DFT results

Gd₃SbO₃ (C2/m) by r2SCAN meta-GGA -> root-mean-square displacement of oxygen atoms along a at 298 K 0.089 angstrom, rms displacement of O along the b axis at 298 K 0.079 angstrom, rms vibrational amplitude of oxygen in the c direction at 298 K 0.098 angstrom
LaY(AsO4)2 (I-4) by r2SCAN meta-GGA -> rms vibrational amplitude of oxygen in the c direction at 298 K 0.086 angstrom, root mean square atomic displacement (O, ⊥ c, 298 K) 0.084 angstrom
SnVO(PO₄) (P1̄) by r2SCAN+U -> root-mean-square displacement of tin atoms along a at 298 K 0.103 angstrom, rms displacement of Sn along the b axis at 298 K 0.079 angstrom, rms vibrational amplitude of tin in the c direction at 298 K 0.115 angstrom, root-mean-square displacement of vanadium atoms along a at 298 K 0.068 angstrom, rms displacement of V along the b axis at 298 K 0.073 angstrom, rms vibrational amplitude of vanadium in the c direction at 298 K 0.070 angstrom
V₂Si₂O₇ (P1̄) by r2SCAN+U -> root-mean-square displacement of vanadium atoms along a at 298 K 0.062 angstrom, rms displacement of V along the b axis at 298 K 0.058 angstrom, rms vibrational amplitude of vanadium in the c direction at 298 K 0.065 angstrom, root-mean-square displacement of silicon atoms along a at 298 K 0.058 angstrom, rms displacement of Si along the b axis at 298 K 0.061 angstrom, rms vibrational amplitude of silicon in the c direction at 298 K 0.067 angstrom